Q: What does HSE06 on r2SCAN geometries give for a Ga atom (bonded to 4 O at 1.82 to 1.86 Å) in amorphous In-Ga oxide (In:Ga = 1:5) (defect-free, quenched sample 6) (remark: such values missed their lab check; a learned potential made the glass)?
A: The quadrupole coupling C_Q of ⁷¹Ga is 11.6 MHz.

Q: What does r2SCAN on HSE06 geometries give for Pd_Al in corundum (alumina) (charge -2, spin 1/2, about C1 symmetry, nucleus: O with 3 Al at 1.77 to 1.88 Å and 1 Pd at 2.43 Å, 2.43 Å from the atom with the most spin)?
A: The quadrupole coupling eQVzz/h of ¹⁷O is 3.10 MHz and the net spin on the atom (in its Voronoi cell) is 0.008 electrons.

Q: What does r2SCAN+rVV10 give for initially clean Ge(100)-p(2×2) with buckled dimers after adsorption of 1.6 I atoms per nm² (surface area of 1.28 nm² per cell) (remark: from a provisional projection)?
A: The mean I-Ge ICOHP (added I bonded to 1 Ge) is -4.96 eV and the mean I-Ge bond order ICOBI (added I bonded to 1 Ge) is 0.93.

Q: What does r2SCAN give for a Zn atom (bonded to 5 O; 3.55 Å from the defect) at interstitial H (charge -1; as a hydroxyl; nearest metals Zn at 2.2 Å, Zn at 2.4 Å, Zn at 2.5 Å, Zn at 2.5 Å and Zn at 2.6 Å) in amorphous indium-zinc oxide (1:2 In:Zn) (remark: not checked against measurements; a learned potential made the glass; it may ionize in a larger cell; metals trap two of the electrons, and in HSE06 such forms are almost never as stable as charge +1; includes a lasting rearrangement of the glass; without the cell's charged background, about 0.2 eV higher per unit of positive charge; with the core hole its sign may differ)?
A: The initial-state Zn 1s binding-energy shift (relative to its element's mean in the defect-free film) is -0.20 eV and the initial-state Zn 1s binding-energy shift (relative to the same atom without the defect) is 0.03 eV.

Task: estimate the transition-state theory with Eckart tunneling on ωB97M-V//ωB97X-D3(BJ) result for the gas-phase protonolysis Si(CH₃)₃(N(CH₃)₂) + CH₃SH → Si(CH₃)₃(SCH₃) + HN(CH₃)₂ (remark: this method missed its lab check on rates; part of the path wasn't followed, so the barrier may be higher).
Answer: log10 of the rate constant in cm³ molecule⁻¹ s⁻¹ (100 °C, high-pressure limit) -27.6, log10 of the rate constant in cm³ molecule⁻¹ s⁻¹ (200 °C, high-pressure limit) -25.1, log10 of the rate constant in cm³ molecule⁻¹ s⁻¹ (300 °C, high-pressure limit) -23.4 and log10 of the rate constant in cm³ molecule⁻¹ s⁻¹ (400 °C, high-pressure limit) -22.2

Q: What does RPBE//rev-vdW-DF2 give for the reaction Al(dmap)Cl* → AlCl* + dmap* on Al-terminated NiAl(100) (dmap: 1-dimethylamino-2-propoxide) (remark: this method puts whole depositions too far uphill)?
A: The reaction energy (each species adsorbed separately) is -0.35 eV.

Task: estimate the DD-r2SCAN result for a nearest-neighbor F_O–V_Ga pair in β-gallium oxide in C2/m, No. 12 (Ga site with 4 O neighbours at a mean 1.84 Å and O site with 3 Ga neighbours at a mean 1.91 Å, magnetic moment 1 μ_B at q = -1 and 0 μ_B at q = -2, metastable configuration at q = -2) (remark: such values missed their lab check).
Answer: vertical emission energy if radiative (electron capture at charge -1) 1.08 eV and vertical photoionization energy (electron release from charge -2) 3.80 eV

Task: estimate the rev-vdW-DF2 result for an ordered monolayer of the phosphonic acid C12H27O3P (R-PO(OH)2 → RPO3* + H2, R = dodecyl) on (111) face of bare silver (areal density 4.63 nm⁻², 1-molecule supercell) (remark: not checked against measurements).
Answer: reaction energy per molecule (from the uncoated surface and the gas, negative if favourable) -0.49 eV, reaction energy per area (from the uncoated surface and the gas, negative if favourable) -2.3 eV/nm² and work function of the uncoated surface 4.77 eV

Q: What does PBEsol on HSE06 geometries give for a nearest-neighbor N_O–Zr_La pair in hexagonal lanthanum oxide in P3̄m1, No. 164 (charge +1, spin 1/2, on the O site with 6 La at a mean 2.73 Å, about C1 symmetry, nucleus: La with 6 O at 2.36 to 2.81 Å and 1 N at 2.64 Å, 2.64 Å from the atom with the most spin) (remark: this charge is never the stable one; the isotropic part lacks core polarization)?
A: The isotropic ¹³⁹La hyperfine coupling a is 106 MHz and the axial ¹³⁹La hyperfine coupling b (A∥ = a + 2b) is 43.8 MHz.

Q: What does HSE06 give for a near-interface Si vacancy at nitrided SiO₂ on the polar faces of 4H-SiC (1.3 Å into the 4H-SiC from interface 2, the C face, (000-1), of 4H-SiC against nitrided SiO2, at a site bonded to 2 C + 2 N) (remark: one site in one model; a metastable level; the defect moves or rebonds away from this site; includes a wider rearrangement of the stack; not converged with the cell's size; this method missed its lab check; includes rebonding)?
A: The vertical level above valence band of 4H-SiC (charge 0 to +1) is 0.04 eV, the relaxation energy after the vertical transition (charge 0 to +1) is 1.49 eV and the mass-weighted displacement ΔQ between the charge states (+1/0) is 13.7 amu^½ Å.

Q: What does RPBE on rescaled r2SCAN geometries give for Pd₂Al₃ in P3̄m1, No. 164?
A: The bulk density of states at the Fermi level is 0.251 states/(eV atom).

Q: What does LAK on r2SCAN geometries give for a Zn atom (bonded to 4 O; 3.89 Å from the defect) at an O vacancy (charge +2; the missing O was bonded to 4 Zn; nearest metals Zn at 2.5 Å, Zn at 2.6 Å, Zn at 2.6 Å, Zn at 2.9 Å and Zn at 3.0 Å) in amorphous mixed oxide of indium, gallium and zinc in the atomic proportions 5:1:6 (remark: such values missed their lab check; a learned potential made the glass)?
A: The quadrupole coupling C_Q of ⁶⁷Zn is 25.1 MHz.

Q: What does r2SCAN-D4//ωB97X-D3(BJ) give for the gas-phase reaction MoCl₂I₂ + HI → MoClI₃ + HCl (remark: the same calculation in ωB97M-V missed its lab check on transition metals' reaction enthalpies)?
A: The reaction enthalpy at 298 K is -6.1 kJ/mol.

Q: What does PBEsol give for the zinc-blende phase of Zn₀.₆₇Mg₀.₃₃O in which lithium substitution for 4.17% of the cations is compensated by vacancies on 2.08% of the oxygen sublattice (fully relaxed, single Zn₃₀Mg₁₆Li₂O₄₇ SQS) (remark: not checked against measurements)?
A: The energy relative to the wurtzite phase is 29.3 meV per formula unit.

Q: What does rev-vdW-DF2 give for TaCl₅ adsorbed on Cl-precovered (7.9 nm⁻²) Si-terminated TaSi₂(101̄2) (in-plane cell area 1.53 nm²) (remark: the surface itself rearranges; the layer rearranges into a lower form than its reference; may include a further rebuilding of the surface)?
A: The longest Ta-Cl bond length within the adsorbate is 2.34 Å.

Task: estimate the PBEsol on r2SCAN geometries result for an Nb atom dissolved interstitially in amorphous W₅₀Si₂₀N₃₀ (relaxation started from the biggest holes in the network, averaged over sites) (remark: the same calculation in r2SCAN missed its lab check; a learned potential made the glass; single hops understate the barrier to diffusion).
Answer: barrier of the easiest single hop 1.95 eV